| formula | symmetry | method | remark | energy of mixing from Na4Br3I and Ag4Br3I in the Pm-3m structure [meV/atom] |
|---|---|---|---|---|
| Ag2Br3INa2 | P4/mmm | r²SCAN | doubtful: the cell and its end members may not have kept one structure | 17.64 |